When Cd2Ge2P3Sb (C2) is calculated with r2SCAN+rVV10, the density is 5.02 g/cm³, the energy above competing phases is 44 meV/atom and the cohesive energy is 3.11 eV/atom.

We ran DFT (r2SCAN) on Bi$_{7}$CuV$_{8}$O$_{32}$ (P1) (spin polarisation off) and found that its density is 6.36 g/cm³ and its cohesive energy is 5.12 eV/atom.

When RbBaPO$_{4}$ (Pnma) is calculated with DFT (r2SCAN), the volume is 16.2 Å³/atom.

When Al32SbN31 (P-43m) is calculated with DFT (r2SCAN), the formation energy is -1.46 eV/atom.

We ran DFT (r2SCAN) on WRu$_{3}$ (Pm$\bar{3}$m) (spin polarisation off) and found that its formation energy is -0.01 eV/atom.

We ran r2SCAN+rVV10 on Pb$_{4}$SnTe$_{5}$ (I4/mmm) and found that its formation energy is -0.45 eV/atom.

We ran r2SCAN+U on Li3V5O10 (P1) and found that its bulk modulus is 98 GPa.

When TaCo$_{2}$B$_{2}$ (C2/m) is calculated with DFT (r2SCAN), the bulk modulus is 264 GPa.